{"formula": "rock-salt LaSb", "sg": "Fm3̄m, no. 225", "xc": "the RPA on formation and cohesion (on PBE's orbitals)", "formation energy by the RPA [eV per atom]": -1.38, "experiment": "formation enthalpy -70.8 kcal/mol, or -1.54 eV/atom (NaCl type)"}
{"formula": "CrVICl3", "sg": "C2/c", "xc": "r²SCAN+U+rVV10", "theoretical band gap [eV]": 1.42}
{"formula": "ordered K₀.₅Li₁.₅S", "sg": "P3̄m1, no. 164", "xc": "r²SCAN+rVV10", "energy of formation [eV per atom]": -1.43}
{"formula": "Cl₂O", "sg": "I4₁/amd, no. 141", "xc": "r²SCAN+D4", "volume [Å³ per atom]": 21.7}